Computed values

PBEsol on r2SCAN+rVV10 geometries gives a free-standing (100) film of 6 cation layers cut from polar orthorhombic (Pca21) Hf0.5Zr0.5O2 (polar axis c, Hf and Zr in alternate planes, with 1 × (O replaced by 2 Cl) on each face per 26 Å² cell) (remark: not checked against measurements; the bare film is only metastable) a reaction energy relative to the bare film per O replaced by 2 Cl, consuming HCl and releasing H₂O (negative if favorable) of -0.906 eV. rev-vdW-DF2 predicts that the CoCl₂* + Si* → CoCl* + SiCl* step on Si-terminated CoSi₂(111) bearing a Si precoverage of 16.1 atoms per nm² (1.12 nm² cell) (remark: this method missed its lab check on clean surfaces' barriers; the barrier may be too low, as DFT didn't follow the whole path; DFT didn't follow the whole path) has an Ea of the reverse step, with the products adsorbed apart as the reference of 0.32 eV. r²SCAN gives Ta2N (space group P-3m1) (remark: not checked against measurements) a bulk Sharvin conductance per unit area in the [0001] direction at 300 K of 0.924 ×10¹⁵ S/m². ωB97X-D3(BJ) predicts that the gas-phase reaction HfCp2Cl2 + Si(NH2)4 → Hf(NHSi(NH2)3)Cp2Cl + HCl (second reactant: a molecular model of an amino group; surface modeled: silicon nitride) has a r(Hf–Cl) of the reacting bond in the first reactant of 2.41 Å, a Mayer bond order (MBO) of the reactive Hf–Cl bond in the first reactant of 1.03, a Hf Hirshfeld charge (first reactant) of 0.51 e, a length of the reacting H–N bond in the second reactant of 1.01 Å and a H–N Mayer bond order in the second reactant (reacting bond) of 0.95. r2SCAN on HSE06 geometries gives Ga_Sn-Nb_Sn in rutile tin dioxide (space group P4₂/mnm, No. 136) (charge +1, spin 1/2, about Cs symmetry, nucleus: O with 1 Ga at 1.96 Å and 2 Sn at 2.09 to 2.10 Å, 2.78 Å from the atom with the most spin, mean of 2 alike) (remark: in a test radical the isotropic part was over 25% off the all-electron value) an isotropic hyperfine interaction with the oxygen-17 nucleus of -5.77 MHz and an anisotropic part b of the ¹⁷O hyperfine interaction (A∥ = a_iso + 2b) of -8.12 MHz. PBEsol ΔSCF on r2SCAN+rVV10 geometries gives a Hf atom (bonded to 4 Cl, and to 2 O of the surface) of intact adsorbed HfCl4 on hydroxylated anatase TiO2(001), with 4.7 terminal OH per nm² (coverage 0.78 per nm²) (remark: its lab check passed, but had no case like this; the real surface's full reconstruction is left out; its calibration, in a metal, may not carry over; less sure for a transition metal in a compound) a Hf 4f7/2 core ionization energy (relative to the vacuum level of the surface with no adsorbate, calibrated using one experimental peak) of 22.43 eV. HISS predicts that N_O in hexagonal lanthanum oxide (net spin 1 μB at charge +2 and 0 μB at charge +1) (remark: one charge is never the lowest (negative U)) has an offset ΔQ of the potential energy curve minima for charge states +2 and +1 of 3.65 amu^½ Å and a largest shift in atomic position between the relaxed +2 and +1 charge states of 0.30 Å. r2SCAN ΔSCF on r2SCAN+rVV10 geometries gives a C atom (bonded to 2 H, O and C) of intact adsorbed EtOH on fluorinated wurtzite ZnO(101̄0) with 11.9 F per nm² (coverage 0.75 per nm²) (remark: its lab check passed, but had no case like this; the surface is metastable, as it has a lower form) a C 1s core ionization energy (relative to the vacuum level of the surface with no adsorbate, calibrated using one experimental peak) of 292.43 eV. HSE06 predicts that Ta_W-Hᵢ in tungstenite (tungsten disulfide) (space group P6₃/mmc, No. 194) (2H polytype, at the measured lattice, charge 0, C2v symmetry, local vibrational mode: the 3rd highest of 4) has a harmonic frequency ω of 753 1/cm. LAK on r2SCAN geometries predicts that an O atom (bonded to 1 Ga and 3 Zn; 2.74 Å from the defect) at an O vacancy holding two H (charge +2; as one H on metal and a hydroxyl; the missing O was bonded to 2 Ga and 1 Zn; nearest metals Ga at 1.7 Å, Zn at 2.0 Å, Ga at 2.9 Å, Zn at 3.0 Å and Ga at 3.3 Å) in amorphous Ga-Zn oxide (Ga:Zn = 1:5) (remark: such values missed their lab check; a learned potential made the glass) has a C_Q (e²qQ/h) of ¹⁷O of 2.28 MHz. transition-state theory on RPBE//r2SCAN+rVV10 predicts that the reaction AlMe* → Al* + Me* (further dissociation; following AlMe3 → AlMe2* + Me* and then AlMe2* → AlMe* + Me*; the grafted Al is bonded to four W of the surface) on W(110) surface, no adsorbates or surface termination groups (1.13 nm² cell) (remark: not checked against measurements) has a log₁₀ of the first-order rate constant for barrier crossing at 100 °C, in s⁻¹ of -2.6, a log₁₀ of the first-order rate constant for barrier crossing at 200 °C, in s⁻¹ of 0.3, a log₁₀ of the first-order rate constant for barrier crossing at 300 °C, in s⁻¹ of 2.2 and a log₁₀ of the first-order rate constant for barrier crossing at 400 °C, in s⁻¹ of 3.5. rev-vdW-DF2 predicts that an ordered monolayer of the alkyne C20H38 (R-C≡CH → RCC* + ½ H2, R = octadecyl) on Ag(111) (clean surface) (5.56 molecules per nm², 2 per cell) (remark: this kind of calculation missed its lab check; such tilts were far too large) has an average chain tilt angle with respect to the surface normal of 18.5 deg. HSE06 predicts that interstitial H near the Si(001)/SiO₂ interface (0.5 Å into the Si from interface 1, bonded to 2 Si at charge +1, bonded to 1 Si at charge -1) (remark: one site in one model; shallow levels aren't counted; its depth differs with its charge) has a q(EF = E_VBM), Si of 1 e and an equilibrium charge state at EF = EC in Si of -1 e. r2SCAN on r2SCAN+rVV10 geometries predicts that a freestanding (0001)-oriented film of wurtzite GaN (P63mc, 7 cation layers thick) (2×2 cell, with 3 × (OH⁻ added on the positive face and H⁺ added on the negative face), doped with 1 Y for Ga per 35 Å² cell, dopants in the outermost cation layer at the polarization's negative face) (remark: not checked against measurements) has a solution energy (taking up rock-salt YN and giving off wurtzite GaN) of 2.008 eV per Y. HSE06 on r2SCAN geometries (VASP) predicts that B_C at the (111) intrinsic stacking fault in cubic carbon (space group Fd3̄m, No. 227) (charge 0, with its carrier, as in a heavily doped crystal) (remark: not checked against measurements; the cell has little or no gap) has a segregation energy at the site closest to the fault plane (negative = bound) of -0.207 eV. r²SCAN gives a Zn atom (bonded to 4 O; 2.52 Å from the defect) at interstitial H (charge +1; as a hydroxyl; nearest metals Ga at 2.3 Å, Zn at 2.5 Å, In at 2.6 Å, Ga at 3.0 Å and In at 3.2 Å) in a-In–Ga–Zn–O with cation ratio In:Ga:Zn = 2:3:1 (remark: such values missed their lab check; a learned potential made the glass) a ⁶⁷Zn NQCC (C_Q) of 16.8 MHz and an EFG tensor asymmetry of 0.88.